{"compound": "trigonal Ni9Fe2Mn", "space_group": "P-3m1, #164", "system": "-1.5% biaxial strain parallel to (0001)", "method": "DFT-PBEsol", "density of states within about 0.4 eV of the Fermi level [states/eV per atom]": 0.846, "spin polarisation near the Fermi level [%]": -31.42, "largest spin moment on one atom [μB]": 3.119, "energy relative to the unstrained cell [meV/atom]": 7.313, "mean in-plane stress, positive in tension [GPa]": -7.654}
{"compound": "hexagonal Zn2CdO3", "space_group": "P63mc, #186", "method": "MACE-MPA-0 (machine-learned potential)", "volume [Å³/atom]": 13.8}
{"compound": "hexagonal Pt6GeSi2", "space_group": "P-6, #174", "method": "PET-OMat-S (machine-learned potential)", "formation energy [eV/atom]": -0.54}
{"compound": "hexagonal MoWS2Te2", "space_group": "P-6m2, #187", "method": "DFT (LDA)", "formation energy [eV/atom]": -0.58}